Calculated properties

With DFT-HSE06, we obtain for orthorhombic Cs2UBr2F4 (Immm) a max. abs. magnetic moment per U atom (within atomic spheres) of 1.62 μ_B.